Calculated properties

band alignment in G0W0 (on r2SCAN's bands) gives a (111̄)-oriented GaSbO₄ surface [P2₁/c] a G0W0 ionization potential of 9.63 eV and an electron affinity χ of the lowest-energy surface from G_0W_0 of 5.89 eV.
band alignment in G0W0 (on r2SCAN's bands) gives a (0001)-oriented CsTaWN₄ surface [R3̄m] a G0W0 ionization potential of 4.28 eV and an E_vac − E_CBM (G_0W_0) of 1.19 eV.
band alignment in G0W0 (on r2SCAN's bands) gives a (112̄0)-oriented ScGaTeO₆ surface [P321] (remark: from the mean of two faces 0.5 eV apart) a G0W0 ionization potential of 9.11 eV and an electron affinity χ of the lowest-energy surface from G_0W_0 of 3.36 eV.
band alignment in G0W0 (on r2SCAN's bands) predicts that the (310) surface of Na2HgCl4 [Fd-3m] (remark: about 0.6 eV less on a face of like energy) has a G0W0 ionization potential of 9.35 eV and an electron affinity χ of the lowest-energy surface from G_0W_0 of 3.93 eV.
band alignment in G0W0 (on r2SCAN's bands) predicts that a (100)-oriented Pb₃Zr₂TiO₁₂ surface [Pc] has a G0W0 ionization potential of 8.78 eV and an electron affinity χ of the lowest-energy surface from G_0W_0 of 7.14 eV.
band alignment in G0W0 (on r2SCAN's bands) predicts that a (0001)-oriented Cs₂BaO₂ surface [R3̄m] has a G0W0 ionization potential of 2.51 eV and an electron affinity χ of the lowest-energy surface from G_0W_0 of -0.12 eV.
G0W0@r2SCAN, with the vacuum from r2SCAN gives a (010)-oriented LiGaAlSbO₆ surface [Pna2₁] a G0W0 ionization potential of 9.53 eV and an E_vac − E_CBM (G_0W_0) of 4.26 eV.
band alignment in G0W0 (on r2SCAN's bands) gives a (211̄)-oriented BiSc₂SbO₈ surface [P2/c] (remark: about 2.1 eV less on a face of like energy) a G0W0 ionization potential of 8.92 eV and an electron affinity χ of the lowest-energy surface from G_0W_0 of 5.46 eV.
band alignment in G0W0 (on r2SCAN's bands) gives the (10-1) surface of La2MgSiN4 [P21/m] a G0W0 ionization potential of 3.67 eV and an E_vac − E_CBM (G_0W_0) of 1.55 eV.
band alignment in G0W0 (on r2SCAN's bands) predicts that the (001) surface of CrW2O9 [P-1] (remark: the crystal distorts in a learned potential) has a G0W0 ionization potential of 9.79 eV and an electron affinity χ of the lowest-energy surface from G_0W_0 of 6.12 eV.
band alignment in G0W0 (on r2SCAN's bands) gives the (001) surface of Ti2Sn2WMoO14 [P-1] a G0W0 ionization potential of 9.79 eV and an electron affinity χ of the lowest-energy surface from G_0W_0 of 6.49 eV.
band alignment in G0W0 (on r2SCAN's bands) gives a (114)-oriented BeGeSb₂ surface [I4̄2d] a G0W0 ionization potential of 5.14 eV and an electron affinity χ of the lowest-energy surface from G_0W_0 of 4.48 eV.
band alignment in G0W0 (on r2SCAN's bands) gives a (011̄8)-oriented LaBO₃ surface [R3̄c] (atoms: as cut) a G0W0 ionization potential of 7.09 eV and an E_vac − E_CBM (G_0W_0) of -0.06 eV.
band alignment in G0W0 (on r2SCAN's bands) predicts that a (110)-oriented HgBeO₂ surface [I4̄m2] has a G0W0 ionization potential of 7.12 eV and an electron affinity χ of the lowest-energy surface from G_0W_0 of 5.04 eV.
band alignment in G0W0 (on r2SCAN's bands) gives a (110)-oriented CsH surface [Pm3̄m] (atoms: as cut) a G0W0 ionization potential of 4.75 eV and an E_vac − E_CBM (G_0W_0) of -0.15 eV.
band alignment in G0W0 (on r2SCAN's bands) predicts that a (001)-oriented Hg₄(HF)(OH)₄F₄ surface [P2₁] has a G0W0 ionization potential of 8.57 eV and an electron affinity χ of the lowest-energy surface from G_0W_0 of 4.50 eV.
band alignment in G0W0 (on r2SCAN's bands) predicts that a (100)-oriented ordered AlGe₀.₇₅Si₀.₂₅SbO₆ surface [Cmm2] has a G0W0 ionization potential of 9.84 eV and an electron affinity χ of the lowest-energy surface from G_0W_0 of 4.89 eV.
band alignment in G0W0 (on r2SCAN's bands) gives a (001)-oriented ordered Mg₀.₄₅Cd₀.₀₅Zn₀.₅O surface [Pm] a G0W0 ionization potential of 8.11 eV and an electron affinity χ of the lowest-energy surface from G_0W_0 of 3.93 eV.
band alignment in G0W0 (on r2SCAN's bands) gives a (101̄)-oriented V₂W₂O₁₁ surface [P1̄] (remark: a learned potential puts a cut that couldn't be used 0.18 J/m² lower) a G0W0 ionization potential of 8.92 eV and an electron affinity χ of the lowest-energy surface from G_0W_0 of 6.55 eV.
band alignment in G0W0 (on r2SCAN's bands) gives a (011̄2)-oriented TlGa₃(BO₃)₄ surface [R3̄c] (remark: from the mean of two faces 0.3 eV apart) a G0W0 ionization potential of 9.56 eV and an electron affinity χ of the lowest-energy surface from G_0W_0 of 4.15 eV.
G0W0@r2SCAN, with the vacuum from r2SCAN gives a (011̄2)-oriented TmMgScCS₂ surface [P3m1] (against: TiO2) (remark: 4f levels left out) a G0W0 ionization potential of 4.87 eV and an E_vac − E_CBM (G_0W_0) of 3.45 eV.
band alignment in G0W0 (on r2SCAN's bands) gives a (101̄0)-oriented SiP₂O₇ surface [P6₃/m] (remark: about 1.0 eV less on a face of like energy) a G0W0 ionization potential of 14.02 eV and an electron affinity χ of the lowest-energy surface from G_0W_0 of 3.87 eV.
band alignment in G0W0 (on r2SCAN's bands) gives a (001)-oriented Sr₄Bi₂ScInO₁₂ surface [P1̄] (against: water) (remark: from the mean of two faces 1.7 eV apart; about 1.5 eV more on a face of like energy; a learned potential puts a cut that couldn't be used 0.10 J/m² lower) a G0W0 ionization potential of 6.40 eV, an E_vac − E_CBM (G_0W_0) of 3.07 eV and an E(O2/H2O) − E_VBM (G0W0, pH 7) of 1.15 eV.
band alignment in G0W0 (on r2SCAN's bands) gives a (0001)-oriented PtSb₂(PO₄)₂(P₂O₇)₂ surface [R3̄] a G0W0 ionization potential of 12.02 eV and an electron affinity χ of the lowest-energy surface from G_0W_0 of 8.17 eV.